strontium cobalt niobium oxide Sr₂CoNbO₆ (Fm-3m, No. 225) / r²SCAN+rVV10 / formation energy from the elements -2.84 eV/atom
B₂CCr₃W₃ (P-62m, No. 189) / PBE / K_0 330 GPa
lithium yttrium molybdenum oxide Li₃YMo₂O₆ (C2/m, No. 12) / r²SCAN+U / highest magnetic moment on any atom 1.72 μ_B / saturation magnetisation μ_0M_s 0.00 T / energy of the lowest non-ferromagnetic order relative to the ferromagnetic state -80 meV per magnetic atom
lithium yttrium copper telluride LiY₂CuTe₄ (P3m1, No. 156) / r²SCAN+rVV10 / volume per atom 29.3 Å^3/atom
AlHSe (C2/c, No. 15) / r²SCAN+rVV10 / mass per unit volume 3.93 g cm⁻³ / ΔE vs. competing phases -19 meV per atom / cohesive energy 3.53 eV/atom
lithium europium arsenide LiEuAs (P-6m2, No. 187) / r²SCAN+rVV10 / K_0 47 GPa
thallium lutetium selenide TlLuSe₂ (P6₃/mmc, No. 194) / HSE06 / calculated direct band gap 2.74 eV
lithium thallium vanadium oxide Li₂TlVO₄ (I-42m, No. 121) / r²SCAN+rVV10 / mass per unit volume 5.34 g cm⁻³ / cohesive energy 4.93 eV/atom